First-principles data

According to r2SCAN+rVV10, Nb_5 cluster on the clean ZrN(100) surface (energetically best mounded or standing shape) has a shortest intracluster Nb–Nb distance of 2.49 Å, a d$_{min}$(N_surf) of 2.09 Å, an overall charge state of the cluster from Bader charge analysis of -0.02 e, a net Hirshfeld spin moment of the cluster of 2.5 Bohr magnetons and a cluster–support adhesion energy, E$_{adh}$ (gas-phase cluster fixed in the adsorbed geometry as reference, positive for binding) of 14.05 eV.